PBEsol gives a (010)-oriented surface of PtGeO3 (Cc) (d_slab = 17.6 Å) a surface energy per unit area of 1.4 J/m².
PBE gives a (311)-oriented surface of face-centered cubic Ru (d_slab = 4.6 Å) a surface energy per unit area of 2.9 J/m².
PBE gives the (100) surface of Pb3Se2Te (Immm) (8.9 Å film) (remark: doubtful: the k-mesh, or the interpolation on it, may be too coarse) a surface energy per unit area of 0.2 J/m².
LDA predicts that a (110)-oriented surface of SnSiO4 (I41/amd) (d_slab = 9.3 Å) (remark: doubtful: it includes the strain energy of another functional's geometry) has a surface energy per unit area of 1.4 J/m².